Calculated properties

Compound & Space group & Case & Method & Specific surface energy [J/m2] \\
\hline
Ce3Rh4Si4 & #71 & (1 0 7) face, top layer Rh, then Rh and Si & r²SCAN & 1.4 \\
V5S4 & #87 & (1 0 0) face, top layer S, then V & r²SCAN & 1.1 \\